trigonal InGa₄AlSb₆ in P3m1 / AM05 / formation enthalpy -0.11 eV/atom
Mn3Mo in Immm / r²SCAN (remark: doubtful) / formation enthalpy 0.15 eV/atom
ZrOsGe in P-62m / PBEsol / formation enthalpy -0.67 eV/atom
orthorhombic Rb₂PtP₂ in Cmcm / LDA / formation enthalpy -0.55 eV/atom